First-principles data

Formula & Space group & Case & Functional & Remark & Result \\
\hline
tetragonal Mg$_{5}$SeS$_{4}$ & I4/mmm & - & DFT-HSE06 & - & calculated band gap 3.5 eV \\
rhombohedral Li$_{5}$InSn & R3m & - & r²SCAN+rVV10 & - & energy of formation -0.4 eV/atom \\
trigonal MgCdTeS & P3m1 & - & DFT-HSE06 & - & calculated band gap 1.7 eV \\
orthorhombic TiGeSi & Cmcm & - & Meep, on r²SCAN & - & wire-grid extinction ratio at 365 nm 45.3 dB; wire-grid transmittance at 365 nm 61 % \\
cubic Zr$_{6}$Cu$_{7}$Zn$_{16}$ & Fm$\bar{3}$m & - & DFT-r2SCAN & - & ratio of the second-greatest to the greatest of the three principal plasma energies 1; share of sunlight that a flat surface absorbs 38 %; transmittance of daylight through a film 10 nm thick 23.3 %; plasmonic quality −ε1/ε2 at 555 nm 0.22; reflectance at 555 nm 57 %; contrast of the reflectance between polarisations at 555 nm 0 points \\
CuInSnSe4 & Imma & - & hybrid HSE06, Reuss's bound at 300 K & - & Reuss bulk modulus at 300 K by HSE06 57.7 GPa \\
V3O2Te4 & C2/m & (201) surface & DFT-r2SCAN & - & surface energy 0.8 J/m2 \\
Ru₃NdB₂ & P6/mmm & - & DFT-r2SCAN & 4f moments left out & net moment 0.0 μB/atom \\
Cu2ZnIn2S5 & Cm & - & strained cells' levels (r²SCAN, without spin-orbit coupling) & - & electrons' deformation potential 5.0 eV \\
(30$\bar{3}$2) hexagonal Mg$_{2}$Tl surface & P$\bar{6}$2m & - & DFT-r2SCAN & - & work function 3.7 eV \\
tetragonal Ni$_{34}$Re$_{3}$O$_{40}$ & I4/mmm & - & r²SCAN+U & - & largest atomic moment 1.68 μB; magnetisation 0.05 T; lead of parallel spins over the best other order -93 meV per magnetic atom \\
orthorhombic Zr$_{2}$Be$_{2}$Tl & Cmmm & - & DFT-r2SCAN & - & energy of formation -0.3 eV/atom \\
2H-GaS & - & temperature: 300, carriers: holes, doping: 19 & DFT-r2SCAN & - & calculated band gap of the bands used 1.95 eV \\
CaYCo4 & F-43m & - & r²SCAN+DMFT at 600 K with a fixed double counting, paramagnetic, with an assumed rate for phonons & with mostly assumed scattering & resistivity at 600 K by DMFT 91 μΩ cm \\
tetragonal Sc$_{4}$Ni$_{3}$Al$_{16}$ & P4/mmm & - & DFT-r2SCAN & - & net moment 0.0 μB/atom \\
tetragonal Mg$_{2}$HgZnS$_{4}$ & I$\bar{4}$2m & - & r²SCAN+rVV10 & - & bulk modulus 66 GPa \\
diopside (CaMgSi$_{2}$O$_{6}$) & - & - & time-dependent r²SCAN & - & main peak of electron energy loss by TDDFT 23.6 eV \\
rhombohedral Sb$_{3}$O$_{3}$S & R$\bar{3}$ & - & DFT-r2SCAN & - & shear modulus 21 GPa; Young's modulus 46 GPa \\
cubic MgCd$_{7}$Te$_{8}$ & F$\bar{4}$3m & - & r²SCAN+rVV10, averaged at 300 K & - & mean hole mass 0.62 mₑ \\
tetragonal Ho$_{5}$Pt$_{2}$Bi & I4/mcm & - & r²SCAN+rVV10, from the optical spectrum & - & plasma energy of the free electrons 2.07 eV \\
rhombohedral Li$_{2}$HfWO$_{6}$ & R3 & - & Boltzmann equation in r²SCAN & - & share of the lattice thermal conductivity that is tunnelling between modes at 300 K by the Boltzmann equation in r2SCAN 8.41 %; ratio of the best direction's lattice thermal conductivity to the worst's at 300 K by the Boltzmann equation in r2SCAN 1.28; lattice thermal conductivity in its worst direction at 300 K by the Boltzmann equation in r2SCAN 4.53 W/(m K); mean width of the phonons, as a share of their frequency, at 300 K by the Boltzmann equation in r2SCAN 2.99 %; mean lattice thermal conductivity at 300 K by the Boltzmann equation in r2SCAN 4.95 W/(m K); mean lattice thermal conductivity in r2SCAN at 300 K in grains of 20 nm 2.61 W/(m K) \\
(211) cubic Co$_{4}$Ga$_{3}$Ge surface & Im$\bar{3}$m & - & DFT-r2SCAN & - & work function 4.6 eV \\
tetragonal NiNb$_{2}$O$_{6}$ & P4$_{2}$/mnm & - & DFT-r2SCAN & - & energy of formation -2.5 eV/atom \\
orthorhombic Y$_{4}$NiAu$_{3}$ & Pmm2 & - & the Boltzmann equation for a metal (r²SCAN, scaled by Ziman's formula, with PBEsol's spin-orbit correction) & - & phonon-limited resistivity at 77 K by Ziman's formula in r2SCAN, with any correction for spin-orbit coupling 6.17 μΩ cm \\